DFT results

Rb₂MgSnSe₄ (I4̄2m)
functional: r2SCAN+rVV10
electrons per atom (filled shells, Rb 4p): 6.0
band centre from the valence band top (filled shells, Rb 4p): -10.25 eV
electrons per atom (filled shells, Sn 5s): 1.2
band centre from the valence band top (filled shells, Sn 5s): -7.31 eV
electrons per atom (filled shells, Sn 5p): 2.1
electrons per atom (filled shells, Se 4p): 4.9